Calculations on Ru(C6H6)(chd) adsorbed on Ru(0001) precovered with 1.3 chd per nm² (1.59 nm² cell, chd: 1,3-cyclohexadiene) with rev-vdW-DF2 (remark: the search may have missed a lower arrangement of the layer) yield a closest C(ads)–Ru(surf) contact of 2.24 angstrom, a longest Ru-C bond length in the adsorbate of 2.33 angstrom and a longest intra-adsorbate C-C bond length of 1.54 angstrom.